DFT results

Task: estimate the HSE06 result for Zr2BaO5 [Cmmm].
Answer: formation energy -3.4 eV/atom

Task: estimate the r2SCAN result for Na3LuO3 [P63/mmc].
Answer: formation energy -2.2 eV/atom

Task: estimate the HSEsol result for TiCs2O3 [Cmcm].
Answer: formation energy -2.5 eV/atom

Q: What does r2SCAN give for Ca3CoMn6O16 [Cm]?
A: The formation energy is -2.3 eV/atom.

Task: estimate the HSE06 result for TaScO4 [I-4m2].
Answer: formation energy -3.3 eV/atom

Q: What does HSE06 give for NiNaO2 [C2/c]?
A: The formation energy is -1.3 eV/atom.

Q: What does r2SCAN give for NiUSi [Pnma]?
A: The formation energy is -0.5 eV/atom.

Q: What does r2SCAN give for GaV2C [P6_3/mmc]?
A: The formation energy is -0.6 eV/atom.

Q: What does r2SCAN give for Cu4KTe4 [P-6m2]?
A: The formation energy is -0.3 eV/atom.

Q: What does r2SCAN give for ReLaO2N [Pnma]?
A: The formation energy is -1.9 eV/atom.

Task: estimate the r2SCAN result for MoTaN2 [P-6m2].
Answer: formation energy -0.8 eV/atom

Task: estimate the r2SCAN result for alpha-PbCsCl3.
Answer: formation energy -1.8 eV/atom